With r2SCAN, we obtain for BaPdO₃ (P6₃mc) a static dielectric constant of 15.0. With r2SCAN+D3(BJ), we obtain for Sc₂ZnO₄ (R3m) a static dielectric constant of 18.8. Calculations on Al2GeTe (I-42d) (+2.25% shear strain between [100] and [001]) with r2SCAN yield a static dielectric constant of 12.4. Calculations on Ba₂CN₂BrI (Cm) (under 6 GPa pressure) with SOGGA yield a static dielectric constant of 7.8.